Br6CeSr (C2/c, No. 15)
functional: r²SCAN+rVV10
volume: 38 Å³/atom

Ca2Ni3Si4Zn (P-4m2, No. 115)
functional: r2SCAN meta-GGA
volume: 15 Å³/atom

BNb10Si6 (P-31m, No. 162)
functional: r2SCAN meta-GGA
volume: 15 Å³/atom

Ba6Ga5 (Immm)
functional: r2SCAN meta-GGA
volume: 37 Å³/atom

Cs2Rb3IrO6 (C2/m)
functional: r2SCAN meta-GGA
volume: 21 Å³/atom

Ag10Mg3Y4 (Cmce, No. 64)
functional: r2SCAN meta-GGA
volume: 21 Å³/atom

PtRuSc2 (Fm-3m, No. 225)
functional: r2SCAN meta-GGA
volume: 17 Å³/atom

AuIrSn2 (P-3m1, No. 164)
functional: r2SCAN meta-GGA
volume: 21 Å³/atom

Ta2Pd8Ga (Immm)
functional: r2SCAN meta-GGA
volume: 16 Å³/atom

CeNp3O8 (Cmmm, No. 65)
functional: r2SCAN meta-GGA
volume: 13 Å³/atom

Cu2AlBS4 (I-4)
functional: r2SCAN meta-GGA
volume: 16 Å³/atom

Ba2GdO4 (I4/mmm, No. 139)
functional: r2SCAN meta-GGA
volume: 19 Å³/atom